Computed values

formula, functional, remark, result
F monomer on Pt(111), transition-state theory on RPBE with r²SCAN+rVV10's prefactor, the same calculation in r2SCAN+rVV10 missed its lab check on barriers; the program warned about an electronic state, "surface-diffusion hop rate per path, lowest-barrier direction, 25 °C 2.2e+08 s⁻¹; surface-diffusion hop rate per path, lowest-barrier direction, 100 °C 1.5e+09 s⁻¹; surface-diffusion hop rate per path, lowest-barrier direction, 250 °C 1.3e+10 s⁻¹; surface-diffusion hop rate per path, lowest-barrier direction, 400 °C 4.5e+10 s⁻¹"
single Mo adatom on Ti(0001) with both in-plane lattice constants reduced by 3%, transition-state theory on r²SCAN+rVV10, "not checked against measurements; probably depends on the cell's size; functionals disagree on its spin; the clean slab's structure differs between functionals; the prefactor is assumed, and may be tenfold off; only a scale, as the barrier is under 3 kT", "surface-diffusion hop rate per path, lowest-barrier direction, 25 °C 1.3e+12 s⁻¹; surface-diffusion hop rate per path, lowest-barrier direction, 100 °C 2.2e+12 s⁻¹; surface-diffusion hop rate per path, lowest-barrier direction, 250 °C 4.5e+12 s⁻¹; surface-diffusion hop rate per path, lowest-barrier direction, 400 °C 7e+12 s⁻¹"
single Cu adatom on the Al(111) surface whose outermost layer is one-quarter Ti, transition-state theory on PBEsol with r²SCAN+rVV10's prefactor, "not checked against measurements; the adatom is metastable, as it's lower once it enters or rearranges the surface; the added element's arrangement is assumed", "surface-diffusion hop rate per path, lowest-barrier direction, 25 °C 8.3e+08 s⁻¹; surface-diffusion hop rate per path, lowest-barrier direction, 100 °C 3.9e+09 s⁻¹; surface-diffusion hop rate per path, lowest-barrier direction, 250 °C 2.2e+10 s⁻¹; surface-diffusion hop rate per path, lowest-barrier direction, 400 °C 5.8e+10 s⁻¹"
single W adatom on the Mo(110) surface whose outermost layer is one-quarter Ru, transition-state theory on PBEsol with r²SCAN+rVV10's prefactor, not checked against measurements; the added element's arrangement is assumed, "surface-diffusion hop rate per path, lowest-barrier direction, 25 °C 6.5e-09 s⁻¹; surface-diffusion hop rate per path, lowest-barrier direction, 100 °C 8.7e-05 s⁻¹; surface-diffusion hop rate per path, lowest-barrier direction, 250 °C 4.4 s⁻¹; surface-diffusion hop rate per path, lowest-barrier direction, 400 °C 1800 s⁻¹"
isolated O adatom on the bare NiAl(110) surface, transition-state theory on RPBE with r²SCAN+rVV10's prefactor, the same calculation in r2SCAN+rVV10 missed its lab check on barriers, "surface-diffusion hop rate per path, lowest-barrier direction, 25 °C 0.0048 s⁻¹; surface-diffusion hop rate per path, lowest-barrier direction, 100 °C 5.6 s⁻¹; surface-diffusion hop rate per path, lowest-barrier direction, 250 °C 17000 s⁻¹; surface-diffusion hop rate per path, lowest-barrier direction, 400 °C 1.5e+06 s⁻¹"
individual gold adatom on the surface of monolayer 1T-PtS₂, transition-state theory on HSE06//r²SCAN+rVV10 with r²SCAN+rVV10's prefactor, "the same calculation in r2SCAN+rVV10 missed its lab check on barriers; only a scale, as the barrier is under 3 kT", "surface-diffusion hop rate per path, lowest-barrier direction, 25 °C 9.2e+10 s⁻¹; surface-diffusion hop rate per path, lowest-barrier direction, 100 °C 1.4e+11 s⁻¹; surface-diffusion hop rate per path, lowest-barrier direction, 250 °C 2.3e+11 s⁻¹; surface-diffusion hop rate per path, lowest-barrier direction, 400 °C 3e+11 s⁻¹"
Ag monomer on Ru(101̄0), transition-state theory on RPBE with PBEsol's prefactor, "the same calculation in r2SCAN+rVV10 missed its lab check on barriers; the program warned about an electronic state; the slab's magnetism may be an artefact; only a scale, as the barrier is under 3 kT", "surface-diffusion hop rate per path, lowest-barrier direction, 250 °C 2.3e+11 s⁻¹; surface-diffusion hop rate per path, lowest-barrier direction, 400 °C 4.2e+11 s⁻¹"
Cr monomer on Cu(111), transition-state theory on PBEsol with r²SCAN+rVV10's prefactor, "the same calculation in r2SCAN+rVV10 missed its lab check on barriers; only a scale, as the barrier is under 3 kT", "surface-diffusion hop rate per path, lowest-barrier direction, 25 °C 5.3e+11 s⁻¹; surface-diffusion hop rate per path, lowest-barrier direction, 100 °C 6.6e+11 s⁻¹; surface-diffusion hop rate per path, lowest-barrier direction, 250 °C 8.4e+11 s⁻¹; surface-diffusion hop rate per path, lowest-barrier direction, 400 °C 9.6e+11 s⁻¹"